r2SCAN meta-GGA run on an As vacancy near the interface of Al2O3 on As-terminated In0.5Ga0.5As(001), 1.1 Å into the In0.5Ga0.5As from interface 1, the upper As-terminated (001) face of In0.5Ga0.5As against Al2O3, at a site bonded to 1 Al + 1 Ga + 1 In (remark: one site in one model; one charge is only metastable; not converged with the cell's size; the same calculation in HSE06 missed its lab check) finished: thermodynamic charge transition level ε(+3/+2) referenced to the In0.5Ga0.5As valence band maximum = 0.27 eV, thermodynamic charge transition level ε(+3/+1) referenced to the In0.5Ga0.5As valence band maximum = -0.06 eV, thermodynamic charge transition level ε(+2/+1) referenced to the In0.5Ga0.5As valence band maximum = -0.39 eV